First-principles data

| crystal | system | functional | remark | reaction energy for filling the oxygen vacancy with ½N2 (charge state 0 → -1, Fermi level at the CBM, negative if favorable) [eV] | reaction energy for filling the oxygen vacancy with ½N2 (charge state +2 → -1, Fermi level at the CBM, negative if favorable) [eV] |
|---|---|---|---|---|---|
| N on O's site in amorphous InGaZnO4 of low density (5.53 g/cm³) | at an O site originally bonded to Zn at 1.82 Å, Ga at 1.90 Å, In at 2.21 Å, In at 2.49 Å | HSE06 (relaxed in HSE06) | a learned potential made the glass; not checked against measurements, and a related check on crystals missed; one site in one model | -0.36 | -0.83 |